Simulation summary

Task: estimate the PBEsol result for a sheet of AsBrZr (in-plane uniaxial ε = +2.4%, ⊥ shortest lattice translation, other dimensions kept constant) (remark: doubtful).
Answer: electron affinity 3.60 eV

Q: What does HSE03 give for a sheet of Sc2SnTe4?
A: The electron affinity is 4.46 eV.

Task: estimate the PW91 result for a sheet of SeSn.
Answer: electron affinity 3.67 eV

Task: estimate the PBEsol result for a sheet of AsBrW (+1% in-plane biaxial strain) (remark: doubtful).
Answer: electron affinity 5.11 eV